Computed values

[r2SCAN+U] CsCr2F5 [Cmmm]: V/N = 16 Å^3/atom
[PBE] NaPdF3 [Cmcm]: V/N = 18 Å^3/atom
[r²SCAN] ThIr3Si2 [P6/mmm]: V/N = 17 Å^3/atom
[r²SCAN] TaOs2B [Cmcm]: V/N = 13 Å^3/atom